DD-r2SCAN run on wurtzite AlN in P63mc, S on N's site next to Si on Al's site, in its lowest form at each charge (remark: the pair may not be bound; not checked against measurements) finished: (+2/+1) charge transition level above the VBM = 4.68 eV, linear pressure coefficient of ε(+2/+1) − E_VBM = 7 meV/GPa, shift per unit pressure of the (+2/+1) trap depth measured from the conduction band edge, EC − ET = 36 meV/GPa
r2SCAN meta-GGA run on diamond-cubic germanium in Fd-3m, substitutional Au, in its lowest form at each charge (remark: the spin is unsure; one charge would lose its carrier to a band) finished: (+1/0) charge transition level above the VBM = -0.01 eV, linear pressure coefficient of ε(+1/0) − E_VBM = 3 meV/GPa, shift per unit pressure of the (+1/0) trap depth measured from the conduction band edge, EC − ET = 43 meV/GPa; vs experiment: Ge (Fd-3m): defect level above the valence band 0.05 eV (for Au, donor level)
r2SCAN with HSE06 band edges run on indium aluminum arsenide (InAl3As4) in P-43m, Co replacing In, an ordered alloy (remark: not converged with the cell's size; less sure for a partly filled d or f shell; a charge may not be stable; this method missed its lab check) finished: (+1/0) charge transition level above the VBM = 0.04 eV, (+1/0) charge transition level below the CBM = 2.11 eV
DD-r2SCAN run on hafnon (hafnium silicate), vanadium replacing Hf, in its lowest form at each charge (remark: not checked against measurements) finished: (-1/-2) charge transition level above the VBM = 5.84 eV, linear pressure coefficient of ε(-1/-2) − E_VBM = 47 meV/GPa, shift per unit pressure of the (-1/-2) trap depth measured from the conduction band edge, EC − ET = -23 meV/GPa
HSE06 hybrid DFT run on zinc blende aluminum antimonide, Rh replacing Al (remark: spin-orbit coupling matters here, and is left out; less sure for a partly filled d or f shell) finished: (+1/0) charge transition level above the VBM = 0.36 eV, (+1/0) charge transition level below the CBM = 1.39 eV, (0/-1) charge transition level above the VBM = 0.80 eV, (0/-1) charge transition level below the CBM = 0.96 eV, (-1/-2) charge transition level above the VBM = 1.24 eV, (-1/-2) charge transition level below the CBM = 0.52 eV
HSE06 hybrid DFT run on MgO in Fm-3m, Ga on Mg's site next to interstitial H, in its lowest form at each charge (remark: the pair may not be bound; not checked against measurements) finished: (+2/0) charge transition level above the VBM = 4.12 eV, linear pressure coefficient of ε(+2/0) − E_VBM = 19 meV/GPa, shift per unit pressure of the (+2/0) trap depth measured from the conduction band edge, EC − ET = 45 meV/GPa
HSE06 hybrid DFT run on zinc-blende ZnS in F-43m, Au on Zn's site (remark: spin-orbit coupling matters here, and is left out; less sure for a partly filled d or f shell; the host's gap may be too narrow) finished: (+1/0) charge transition level above the VBM = 0.29 eV, (+1/0) charge transition level below the CBM = 3.09 eV, (0/-1) charge transition level above the VBM = 1.06 eV, (0/-1) charge transition level below the CBM = 2.31 eV; vs experiment: ZnS (phase not stated): defect level above the valence band 1200 meV (for Au, acceptor)
HSE06 hybrid DFT run on magnesium zinc selenide (MgZn7Se8) in F-43m, Ge replacing Zn, an ordered alloy, on the 4b site with 4 Se neighbours at a mean 2.47 Å (remark: the host's gap may be too narrow) finished: (+2/+1) charge transition level above the VBM = 1.08 eV, (+2/+1) charge transition level below the CBM = 1.42 eV, (+1/0) charge transition level above the VBM = 1.34 eV, (+1/0) charge transition level below the CBM = 1.16 eV
HSE06 + a hydrogenic model with r2SCAN's band mass run on zinc blende indium antimonide in F-43m, Ba replacing In (remark: an unsure finite-size correction; not converged with the cell's size; spin-orbit coupling matters here, and is left out; this method missed its lab check) finished: (+1/0) charge transition level above the VBM = 0.36 eV, (+1/0) charge transition level below the CBM = 0.00 eV
HSE06 hybrid DFT run on orthorhombic tantalum(V) nitride, Ir replacing Ta, on the 8f site with 6 N neighbours at a mean 2.09 Å (remark: spin-orbit coupling matters here, and is left out; less sure for a partly filled d or f shell; a charge may not be stable) finished: (+5/+4) charge transition level above the VBM = 0.49 eV, (+5/+4) charge transition level below the CBM = 1.78 eV, (+4/+3) charge transition level above the VBM = 0.64 eV, (+4/+3) charge transition level below the CBM = 1.63 eV, (+3/+2) charge transition level above the VBM = 0.79 eV, (+3/+2) charge transition level below the CBM = 1.48 eV
r2SCAN meta-GGA run on zinc blende SiGe, Ge-site vacancy next to the O interstitial, an ordered alloy, net spin 0 μB at charge 0 and 1 μB at charge -1, in a metastable form at charge -1 (remark: this method missed its lab check) finished: (0/-1) charge transition level above the VBM = 0.43 eV, (0/-1) charge transition level below the CBM = 0.34 eV
HSE06 hybrid DFT run on tetragonal strontium titanate, Co replacing Ti, net spin 1 μB at charge 0 and 2 μB at charge -1, in a metastable form at charge -1 (remark: the spin is unsure; a lower electronic state was found; depends on the cell's size; may include a distortion of the host itself) finished: (0/-1) charge transition level above the VBM = 1.13 eV, (0/-1) charge transition level below the CBM = 2.22 eV
r2SCAN meta-GGA run on a-InGaZnO4:O_i, at a site where it rests at charge 0 as a peroxide ion, with O bonded to Ga at 1.98 Å, Zn at 2.23 Å, In at 2.25 Å, and O bonded to Ga at 1.97 Å, Zn at 2.43 Å (remark: a learned potential made the glass; not checked against measurements, and a related check on crystals missed; a single hole may be bound too weakly; one site in one model) finished: (-1/-2) charge transition level above the VBM = 0.31 eV
r2SCAN with HSE06 band edges run on wurtzite BeO in P63mc, Ce on Be's site (remark: less sure for a partly filled d or f shell; a charge may not be stable; the host's gap may be too narrow; not checked against measurements) finished: (-1/-2) charge transition level above the VBM = 8.84 eV, (-1/-2) charge transition level below the CBM = 0.72 eV, (-2/-3) charge transition level above the VBM = 9.01 eV, (-2/-3) charge transition level below the CBM = 0.56 eV
r2SCAN meta-GGA run on zinc blende gallium phosphide in F-43m, Rh replacing Ga, net spin 2 μB at charge 0 and 3 μB at charge -1, in a metastable form at charge 0 (remark: this method missed its lab check) finished: (0/-1) charge transition level above the VBM = 0.78 eV, (0/-1) charge transition level below the CBM = 1.07 eV
HSE06 hybrid DFT run on alpha-quartz silica, Zr replacing Si next to a Si-site vacancy, net spin 1 μB at charge +1 and 0 μB at charge 0 finished: (+1/0) charge transition level above the VBM = 1.08 eV, (+1/0) charge transition level below the CBM = 6.74 eV